Computed values

[rev-vdW-DF2] Os substituting for Mo in free-standing monolayer 2H-MoSe2 (remark: a lower bound, as the guest's own compounds aren't counted; not checked against measurements): neutral defect formation energy under Mo-rich conditions, with μ_Os referenced to hcp Os = 2.82 eV, neutral defect formation energy under Se-rich conditions, with μ_Os referenced to hcp Os = 0.97 eV
[r²SCAN+rVV10] H-terminated Si(111) (one H per surface Si atom), etch step (*Si)SiHCl2 → *SiCl + SiHCl(g) (SiHCl leaving), periodic slab with a lateral area of 1.15 nm²: zero-point correction to the reaction energy (to the separated products) = -0.11 eV
[r²SCAN+rVV10] amorphous SiOCN (hydrogen content 11 at.%, cell composition Si40O40N18C10H14), one He atom, lowest-energy interstitial site of one cell, centre 2.85 Å from the nearest pristine host atom, shortest contact with the host He···H 2.84 Å (remark: not checked against measurements; the glass is a bond-switching model): binding energy of the dissolved species in the host (free gas as zero, negative if bound) = -0.04 eV, solution-energy zero-point correction ΔE_ZPE = 0.01 eV
[r²SCAN+rVV10] B-doped zinc-blende Al0.67Sc0.33N (16.7% of cations replaced), unstressed, disorder represented by a single Al24Sc16B8N48 quasirandom cell (remark: not checked against measurements): unit-cell parameter a = 4.457 angstrom
[RPBE//rev-vdW-DF2] step from cyclo[C(C(CH)(CH3))CCHC(CH3)(O)CHCH]* and O* (initial state) to cyclo[C(C(C)(CH3))CCHC(CH3)(O)CHCH]* and OH* (final state) on the Ru(10-11) facet: energy barrier measured from the isolated adsorbed reactants = 1.83 eV
[HSE06] β-MoSi2 in P6222, interstitial Na (remark: an unsure finite-size correction; the carriers may be the host's own; a lower state may be missing; this method missed its lab check): trap level Et − Ev (0/+1) = 0.22 eV, trap depth Ec − Et (0/+1) = 0.31 eV
[r2SCAN] amorphous oxide with a metal composition of In:Ga:Zn = 1:2:1, O atom (neighbours Ga at 1.86 Å (which has 4 O), Ga at 1.92 Å (4 O), Zn at 2.15 Å (4 O), In at 2.39 Å (5 O); 3.26 Å from the defect) at an O vacancy (charge +1; the missing O was bonded to 1 In, 1 Ga and 1 Zn; nearest metals Ga at 1.9 Å, Zn at 2.0 Å, In at 2.6 Å, In at 3.1 Å and Ga at 3.4 Å) (remark: a learned potential made the glass; this form is never the stable one in HSE06): s-channel spin population in the atom's projector augmented-wave sphere = 0.007 electrons, p-electron spin moment of the atom within its PAW sphere = 0.043 electrons
[r²SCAN+rVV10] distorted, bare (100) slab of cubic TaN, F atom (in C4F6; bonded to C; F-C 1.34 Å; one of 2 alike) of reacted octafluorocyclobutane (split into C4F6 (on Ta) and 2 × F (on Ta)), surface coverage 0.65 nm⁻² (remark: the thin slab distorts; the surface is metastable, as it has a lower form; other products may be lower): height relative to the topmost heavy atom of the surface before adsorption = 3.7 angstrom
[r2SCAN] polar orthorhombic (Pca2_1) ZrO2, V on 12.5% of cation sites, compensating cation vacancies on 3.12% of cation sites, unstressed, one Zr27V4O64 special quasi-random structure, single-domain, long axis labelled 1, positive 3 along the polarization relative to the fluorite parent phase (remark: not checked against measurements; uncertain, as one strain is very soft): piezoelectric coefficient d33 = -2.0 pm/V, piezoelectric coefficient d31 = -6.0 pm/V, piezoelectric coefficient d32 = -3.0 pm/V, piezoelectric coefficient d15 = -7.0 pm/V, piezoelectric coefficient d24 = 12.7 pm/V
[binary-encounter-Bethe (BEB) theory on Hartree-Fock orbitals with an ωB97M-V threshold] gaseous ZrClBr2, name: dibromochlorozirconium (remark: not checked against measurements; Hartree-Fock's electronic state may differ from DFT's): maximum total ionisation cross section by electron impact = 14.8 Å², electron energy E_max at peak ionization cross section = 65 eV
[optB88-vdW//r²SCAN+rVV10] wurtzite CoO(0001) with 5.7 bridging OH per nm² (a model of cobalt's native oxide), reaction O-H* + HfCl4 → O-HfCl3* + HCl at a full inhibitor layer of aniline (bound by aniline + OH* → C6H6N* + H2O; 3.6 per nm²), 1.40 nm² cell (remark: not checked against measurements; this method nearly closes the oxide's gap): reaction energy from the separated reactants to the separated products = -1.55 eV
[scalar-relativistic CCSD(T)] isolated system of one neutral calcium atom and one neutral indium atom, pair energy minus the sum of the isolated-atom energies, lowest state found (remark: not checked against measurements): interaction energy ΔE_int at 0.3 Å = 6708.1 eV, interaction energy ΔE_int at 0.35 Å = 4519.4 eV, interaction energy ΔE_int at 0.4 Å = 3173.5 eV, interaction energy ΔE_int at 0.45 Å = 2303.2 eV, interaction energy ΔE_int at 0.5 Å = 1719.5 eV, interaction energy ΔE_int at 0.6 Å = 1002.6 eV
[r2SCAN] amorphous oxide with a metal composition of In:Ga:Zn = 5:1:6, In atom (bonded to 6 O; 2.50 Å from the defect) at interstitial H (charge +1; as a hydroxyl; nearest metals Zn at 2.3 Å, Zn at 2.5 Å, In at 2.5 Å, In at 2.7 Å and In at 2.9 Å) (remark: not checked against measurements; a learned potential made the glass; without the cell's charged background, about 0.2 eV higher per unit of positive charge; with the core hole its sign may differ): In 1s binding energy shift in the initial-state approximation, relative to the In mean in the pristine film = -0.12 eV, initial-state indium 1s core-electron binding energy minus that of the same atom without the defect = 0.23 eV
[PBEsol] rutile TiO2 with 2 La for Ti and 1 W for Ti in 8 formula units, lowest arrangement found, stress-free, space group P1, the ideal rutile cell's axes a ≤ b, single domain at 0 K and fixed strain (remark: the same calculation in r2SCAN+rVV10 missed its lab check; the rutile cell is partly reconstructed; undoped rutile TiO2 comes out much too soft): differential permittivity along b averaged over fields from −1 to +1 MV/cm = 30.5, electric-field-induced polarisation at 1 MV/cm along the stiffer of +b and −b = 2.61 μC cm⁻², stored energy density U under an electric field of 1 MV/cm in the less polarizable sense along b = 1.29 J/cm³, ΔPb from 0 to 1 MV/cm (E ∥ b, softer sense) = 2.61 μC cm⁻², b-axis energy storage density (ESD) at 1 MV/cm in the softer sense = 1.30 J/cm³
[r2SCAN] TiN (titanium nitride) in Fm-3m, freestanding [111]-oriented nanowire, 0.79 nm in diameter,, modeled as a periodic Ti19N19 cell of 38 atoms (remark: not checked against measurements; magnetic here, unlike the bulk, perhaps spuriously): per-atom excess energy E_exc vs. bulk (0 K) = 0.933 eV/atom, excess energy per unit nominal surface area at 0 K = 3.12 J m-2
[r2SCAN] beta-silicon nitride, Ag_{Si}, net magnetization 4 μB (q = +1), 3 μB (q = 0) (remark: the spin is unsure; one charge would lose its carrier to a band): mass-weighted atomic displacement between the relaxed +1 and 0 charge states = 0.93 amu^½ Å, largest atomic displacement between the +1 and 0 charge states = 0.07 angstrom
[PBE0-D3(BJ)//ωB97X-D3(BJ)] product complex in the WO(SiH3)F3 + SiH3F silylation channel of the gas-phase WOF4 + Si2H6 reaction, spin multiplicity 1 (remark: not checked against measurements): relative enthalpy at 298 K (vs. separated reactants) = -12.5 kJ/mol
[ωB97M-V//r²SCAN+rVV10 with a CCSD(T) cluster correction] H/Si(001)-(2×1), reaction GeH4(g) + H* → GeH3* + H2(g) (exchange with a surface group; the molecule's Ge atom gives one of its own H atoms to the leaving group, and takes the surface's) at a surface Ge atom next to Ge, 2.36 nm² slab cell (remark: not checked against measurements; a lower path may exist): energy barrier measured from the adsorbed state = 2.23 eV, apparent barrier referenced to separated reactants = 1.98 eV, backward barrier from the adsorbed products = 2.45 eV, ΔE‡_overall, largest rise from any state to a subsequent one, desorption step included = 2.23 eV
[r²SCAN on r²SCAN+rVV10 geometries] Ir(111), with a quarter layer of O in fcc hollows (2×2), surface Ir atom (bonded to 9 Ir, and to 2 Si of the adsorbate; 1.3 Å below the adsorbate-free surface's top heavy atom) beside reacted Si2H6 (split into HOSi (with O from the slab, on Ir), 4 × H (on Ir) and SiH (on Ir and O)), coverage 0.98 per nm² (remark: other products may be lower): ground-state Bader charge of Ir = -0.08 e, Bader charge of Ir with the core hole (hole charge included) = -0.23 e
[ωB97M-V//r²SCAN+rVV10] hydroxylated HfO2 (monoclinic) (-111), 2.3 terminal + 2.3 bridging OH/nm^2, reaction O-H* + SiH2(NEt2)2 → O-SiH2(NEt2)* + HNEt2 (first ligand exchange), 1.31 nm² slab cell (remark: not checked against measurements; the reference surface relaxed to a lower form): adsorption energy of the reactant before it reacts (negative values mean binding) = -1.36 eV, reaction energy from separated reactants to separated products = -0.23 eV, energy of reaction from isolated reactants to isolated products, at the best site identified = -1.62 eV
[scalar-relativistic r²SCAN] isolated system of one neutral silicon atom and one neutral potassium atom, lowest unrestricted SCF solution located: difference between the numbers of majority- and minority-spin electrons at 1 Å = 1, difference between the numbers of majority- and minority-spin electrons at 1.1 Å = 1, difference between the numbers of majority- and minority-spin electrons at 1.2 Å = 1, difference between the numbers of majority- and minority-spin electrons at 1.3 Å = 1, difference between the numbers of majority- and minority-spin electrons at 1.4 Å = 1, difference between the numbers of majority- and minority-spin electrons at 1.5 Å = 1
[harmonic transition-state theory on optB88-vdW//rev-vdW-DF2] reaction Nb(CH3)2* + H* → Nb(CH3)* + CH4* on Si-terminated NbSi2(10-12) (remark: the same calculation in rev-vdW-DF2 missed its lab check on barriers; a bond is so stretched that an adsorbate may be little more than its pieces; the surface itself rearranges; the saddle is only one stage's, and another may be higher; the path may not begin at the reactant's pose; DFT didn't follow the whole path): log10 of the forward rate constant in site⁻¹ s⁻¹ at 200 °C and unit coverages = 4.5, log10 of the forward rate constant in site⁻¹ s⁻¹ at 300 °C and unit coverages = 6.0, log10 of the forward rate constant in site⁻¹ s⁻¹ at 400 °C and unit coverages = 7.1
[HSE06 on r²SCAN geometries] reduced-density amorphous InGaZnO4 (ρ = 4.75 g cm⁻³), interstitial H (charge 0; as H on metal; nearest metals Zn at 1.6 Å, In at 2.1 Å, Zn at 3.2 Å, In at 3.5 Å and Ga at 3.6 Å) (remark: not checked against measurements; a learned potential made the glass; the structure isn't a minimum in HSE06; this form is never the stable one in HSE06): standard deviation of the full EPR spectrum due to In, Ga and H hyperfine splittings = 33.5 mT, root-mean-square width of the entire electron spin resonance spectrum arising from indium, gallium and hydrogen hyperfine interactions (neglecting the nucleus that broadens it most) = 13.1 mT, spin participation ratio (as a fraction of a cell of about 170 atoms) = 0.039
[r²SCAN-D4/SMD//B3LYP-D4] Si-O bond breaking by H2O, with assistance from HF, in the water-solvated Si(OH)3-OSiH3 cluster model of SiO2, associative pathway, 3 additional explicit waters, etchant concentration 1 mol/L (remark: this method missed its lab check): activation free energy at 25 °C (largest rise from the reactants or any earlier minimum) = 76.5 kJ/mol, log10 k (Eyring, per bond, k in s⁻¹, 25 °C, 1 M etchant) = -0.6